Formula; Space group; Case; Method; Remark; Result
AsGa; P6_3mc, #186; extrinsic (extra-plane) stacking fault on (0001); HSE06 on r2SCAN geometries; not checked against measurements; fault energy per unit area -71.0 mJ/m²
the gas-phase reaction Ir(acac)(cod) → Ir(CH3)(cod) + CH3C(O)CHCO; -; acac: acetylacetonate, cod: 1,5-cyclooctadiene; transition-state theory on ωB97M(2)//PBE0-D3(BJ) with Lindemann falloff; "the same calculation in ωB97M-V missed its lab check on main-group rates; the saddle lies below the separated products; a bond opens before this saddle, over an unknown barrier"; upper-limit log10 k (k in s⁻¹) at 300 °C with 100 Pa of N2 as bath gas -7.9
reaction WF2Cl3⁺(g) → WF2Cl2(g) + Cl⁺(g); -; -; ωB97M-V//ωB97X-D3(BJ); not checked against measurements; dissociation energy D_0 7.45 eV
gaseous YH(OMe)2; -; name: hydridodimethoxoyttrium; CCSD(T)//ωB97X-D3(BJ); not checked against measurements; "VIE 8.89 eV; adiabatic ionisation potential (AIP) for forming the rearranged cation 7.37 eV; electron affinity (vertical) 0.26 eV; adiabatic electron affinity 0.57 eV; vertical photodetachment energy of the anion 0.74 eV"
an isolated pair of neutral P and Ba atoms; -; lowest electronic state found, classical scattering by the repulsive part of the potential, P striking Ba at rest, by laboratory energy; scalar-relativistic r2SCAN; not checked against measurements; "nuclear stopping cross section at 123 eV 173 eV Å²; nuclear stopping cross section at 368 eV 303 eV Å²; nuclear stopping cross section at 1226 eV 490 eV Å²; nuclear stopping cross section at 3677 eV 700 eV Å²"
w-AlN; -; diffusion of N-site S via N vacancies, path: the lowest for long-range travel within one plane, charge +2; DD-r2SCAN; "the pair may not be bound; a rival form or path lies close; not checked against measurements"; "lowest principal value of the elastic dipole difference, saddle point minus orientation-averaged ground state (positive = expansive) -6.2 eV; intermediate principal component of the activation elastic dipole, saddle point minus orientation-averaged ground state (positive if it expands the crystal) 2.7 eV; largest eigenvalue of ΔPij = Pij(saddle) − ⟨Pij(ground state)⟩ averaged over orientations (positive for lattice expansion) 13.3 eV"
the reactant complex of the gas-phase protolysis BCl3 + HCOOH → BCl2OCHO + HCl; -; singlet; ωB97X-D3(BJ); -; "separation of the hydrogen and chlorine atoms between which the reaction forms a bond 2.05 angstrom; Mayer bond order of the H–Cl bond formed in the reaction 0.17"
hydroxylated m-ZrO2(001) with 7.5 bridging OH groups per nm²; -; "reaction O-H* + O-Hf(C5H5)(NMe2)2* → (O)2Hf(C5H5)(NMe2)* + HNMe2 (later ligand exchange; following O-H* + HfCp(NMe2)3 → O-Hf(C5H5)(NMe2)2* + HNMe2; the grafted Hf is bonded to two O and one OH of the surface), A = 1.07 nm² per surface cell"; r2SCAN+rVV10; this method missed its lab check on barriers; "Ea 0.41 eV; reverse barrier from the adsorbed products 0.44 eV; energetic span of the reaction path, desorption included (largest rise from any state to a later one) 0.94 eV"
otherwise hydrogen-terminated Si(111) surface; -; reaction SiHCl3(g) → SiCl3* + H* (dissociative adsorption) at two neighbouring top atoms (bare Si and bare Si), A = 1.15 nm² per surface cell; transition-state theory on HSE06-D3(BJ)//r2SCAN+rVV10; r2SCAN+rVV10 missed its lab check on barriers; "log₁₀ of the rate of crossing the barrier from the gas, per free site, in s⁻¹, at p = 1 Torr and T = 400 °C 4.1; log₁₀ of the rate of crossing the barrier from the gas, per free site, in s⁻¹, at p = 1 Torr and T = 600 °C 3.6; log₁₀ of the rate of crossing the barrier from the gas, per free site, in s⁻¹, at p = 1 Torr and T = 800 °C 3.4; log₁₀ of the rate of crossing the barrier from the gas, per free site, in s⁻¹, at p = 1 Torr and T = 1000 °C 3.3; log10 of the surface reaction rate constant in s⁻¹, starting from the adsorbed state, at 400 °C 11.3; log10 of the surface reaction rate constant in s⁻¹, starting from the adsorbed state, at 600 °C 11.6"
amorphous Al2O3 with 7.2 OH per nm²; -; reaction Hf(OtBu)4 → Hf(OtBu)3* + OtBu* (Hf(OtBu)4 = tetrakis(tert-butoxo)hafnium), 2.22 nm² cell, gas at 10 Pa; transition-state theory on ωB97M-V//r2SCAN+rVV10; "r2SCAN+rVV10 missed its lab check on sticking probabilities; includes a surface proton's move; one patch of a glass that a learned potential made; the saddle may be that of another motion; the slab has a lower form; with estimated vibrations"; log10 of the rate constant from the adsorbed state in s⁻¹ at 250 °C 4.9
gaseous IrCl3(OH); -; name: trichloro(hydroxo)iridium; ωB97M-V//ωB97X-D3(BJ); spin-contaminated; ΔE_relax (cation, neutral geometry → cation geometry) -1.29 eV
a-HfO2 with a surface OH coverage of 6.7 per nm²; -; "reaction HfCl4 → HfCl3* + Cl* at a full inhibitor layer of 3-hexyne (bound by hexyne + H* → C6H11*; 2.5 per nm²), A = 1.19 nm² per cell"; r2SCAN+rVV10; "not checked against measurements; a lower path may exist; includes a rearrangement of the surface; one patch of a glass that a learned potential made; the top may be a constrained point on the way into the layer"; "ETS relative to the separated reactants -0.02 eV; ETS(inhibited) − ETS(uninhibited), each at its best site 2.25 eV"
m-HfO2(010) with TiN(001) top and bottom electrodes; -; "O atom (bonded to 3 Hf at 2.10 to 2.21 Å and 1 Ti at 2.23 Å; 2.1 Å into the monoclinic HfO2(010) from the electrode's outer plane) in a stack"; PBEsol ΔSCF on r2SCAN geometries; "atoms' shifts narrowly missed their lab check; one small model of the interface; the stack has a lower, rebuilt form; the shift's zero is unsure by a few tenths of an eV"; "O 1s core-level shift with respect to the mean binding energy 3–5.5 Å from the metal in m-HfO2(010) 0.23 eV; O 1s core-level shift in the initial-state approximation, relative to the average for atoms 3 to 5.5 Å from the metal in monoclinic HfO2(010) 0.44 eV; O 1s binding-energy shift due to final-state screening, relative to the mean line in the monoclinic HfO2(010) at distances of 3 to 5.5 Å from the metal -0.21 eV"
ZnO (P63mc) with B on 6.25% of the Zn sites (2.6×10²¹ cm⁻³); -; periodic array of neutral dopants, at the undoped r2SCAN lattice, no spin-orbit coupling; LAK on r2SCAN geometries; "the same calculation in HSE06 missed its lab check; the Fermi level is uncertain"; "EF relative to the VB edge 2.796 eV; doping-induced increase in optical bandgap 1.559 eV"
4H-SiC; P63mc; W on Si's site, 4H polytype, charge 0, spin 1, on the quasi-cubic site of Si, about C3v symmetry, nucleus: Si with 4 C at 1.87 to 1.89 Å, 3.2 Å from the atom with the most spin, mean of 3 alike; HSE; the isotropic part lacks core polarization; "²⁹Si principal hyperfine coupling constant (smallest in magnitude) -28.3 MHz; ²⁹Si hyperfine parameter A2 (principal values ordered by magnitude) -28.4 MHz; ²⁹Si HF tensor principal value Aii (largest in magnitude) -33.1 MHz"
decomposition of adsorbed PO to O and P adatoms over nickel-terminated delta-Ni2Si(100) (lattice constants ordered b < a < c); -; -; harmonic transition-state theory on r2SCAN+rVV10//rev-vdW-DF2; "the same calculation in rev-vdW-DF2 missed its lab check on barriers; the surface itself rearranges"; common logarithm of the rate constant of the back reaction in s⁻¹ per site, at 300 °C and unit coverages 6.7
Ru; P6_3/mmc, #194; substitutional Ar on the Ru site at a prismatic ⟨a⟩ edge dislocation, dislocation with 1/3⟨11-20⟩ Burgers vector on the (1-100) slip plane, line sense along [0001], supercell length 8.5 Å per defect along the line; GGA-PBEsol; -; "shortest interatomic distance to Ar at the core 2.56 angstrom; Löwdin charge on Ar at the dislocation core 0.30 e; distance r from the core center, most stable site 1.8 angstrom; excess Voronoi volume of the lowest-energy site, evaluated in the undecorated dislocation core 21.2 %"
Ga-Zn-O in the amorphous phase (Ga:Zn at. ratio 5:1); -; "O atom (bonded to 2 Ga and 2 Zn; 3.67 Å from the defect) at interstitial H (charge -1; as a hydroxyl; nearest metals Ga at 2.4 Å, Ga at 2.6 Å, Ga at 2.6 Å, Ga at 2.8 Å and Zn at 2.8 Å)"; LAK on r2SCAN geometries; "such values missed their lab check; a learned potential made the glass; it may ionize in a larger cell; metals trap two of the electrons, and in HSE06 such forms are almost never as stable as charge +1; includes a lasting rearrangement of the glass"; ¹⁷O quadrupolar coupling constant C_Q 2.79 MHz
amorphous InGaZnO4 (cooled at 3 K/ps); -; "O atom (bonded to 1 In, 1 Ga and 2 Zn; to 1 In, 1 Ga and 1 Zn without the defect; 3.73 Å from the defect) at an O vacancy holding two H (charge 0; as two H on metals; the missing O was bonded to 2 In, 1 Ga and 1 Zn; nearest metals Ga at 1.7 Å, Zn at 2.0 Å, In at 2.2 Å, In at 2.6 Å and Zn at 3.3 Å)"; r²SCAN; "such values missed their lab check; a learned potential made the glass"; "¹⁷O quadrupolar coupling constant C_Q -2.42 MHz; asymmetry parameter η of the electric field gradient tensor 0.51"
amorphous mixed oxide of indium, gallium and zinc in the atomic proportions 2:1:2; -; "Zn atom (bonded to 4 O; 3.67 Å from the defect) at interstitial H (charge -1; as H on metal; nearest metals Zn at 1.6 Å, In at 2.1 Å, Zn at 2.5 Å, Ga at 2.5 Å and Zn at 3.2 Å)"; LAK on r2SCAN geometries; "such values missed their lab check; a learned potential made the glass; usually not the lowest form at this charge; includes a lasting rearrangement of the glass"; C_Q(⁶⁷Zn) 24.9 MHz
SiMe3(OMe) adsorbed on a free monolayer of MoS2; -; adsorbed as the whole molecule, 0.72 per square nanometre; RPA@PBEsol//r2SCAN+rVV10; not checked against measurements; adsorption energy (negative if bound) -0.34 eV
a-InGaZnO (In:Ga:Zn = 1:4:1) with one O atom replaced by N; -; O site, d(O–Zn) = 1.96, 1.98 Å, d(O–Ga) = 2.02 Å and d(O–In) = 2.17 Å in the defect-free cell; HSE; "a learned potential made the glass; not checked against measurements, and a related check on crystals missed; the RPA puts such levels lower in energy; one site in one model; includes a lasting rearrangement of the glass"; (+1/-1) level's depth below the conduction band minimum 0.98 eV
ordered Ge0.25Si0.75; P-4m2, #115; Rh on the Si site (RhSi), ordered alloy, Wyckoff position 1c coordinated by 4 Si atoms at 2.36 Å on average; DD-RSH-CAM; "a charge may not be stable; this method missed its lab check on levels"; ZPL of the conduction-band-to-defect transition (initial charge state +1) 0.46 eV
aqueous cleavage of the Sb-O bond of Sb(OH)2-OSb(OH)2 (a cluster model of the native oxide of a III-V compound of Sb) by HF2⁻; -; explicit solvation by 3 further H2O, 1 mol dm⁻³ etchant, by an associative mechanism; r2SCAN-D4/SMD//B3LYP-D4; this method missed its lab check; "Δ‡G at 25 °C (greatest increase from the reactants or any preceding local minimum) 23.7 kJ/mol; log10(k_Eyring/s⁻¹) per bond at 25 °C with 1 mol/L etchant 8.6"